Calculated properties

[B3LYP-D4/C-PCM] second intermediate in the aqueous cleavage of the Si-Sb bond of Si(OH)3-SbH2 (a cluster model of antimony-doped silicon) by water, 3 further explicit waters, in pure water, associative path; at this point: with the bond broken and a new group on the center: d(Si–Sb) for the bond to the leaving group = 4.246 angstrom
[B3LYP-D4/C-PCM] first transition state in the aqueous oxidation of the Si-Sb bond of SiF3-SbH2 (a cluster model of antimony-doped silicon) by peracetic acid, 3 further explicit waters, etchant at 1 mol/L, multistep oxidation; at this point: Si-O forms and H transfer: d(Si–Sb) for the bond to the leaving group = 2.585 angstrom, imag. freq. (abs. value) = 290 cm⁻¹, d(Si–O) of the forming bond = 2.086 angstrom, entering group–reaction centre–leaving group angle = 89 deg